Simulation summary

* amorphous SiO₂ after drying, with 1.4 free OH/nm² and exposed, strained Si centers, C atom (bonded to 2 H, C and N; one of 3 alike) of intact adsorbed NEt3, areal coverage of 0.69 per square nanometer: PBEsol ΔSCF on r²SCAN+rVV10 geometries (remark: not checked against measurements; one small patch, and a learned potential made the glass; the surface is metastable, as it has a lower form) core-level C 1s binding-energy shift (relative to C bonded to 2 H, N and C in gaseous NEt3) 0.95 eV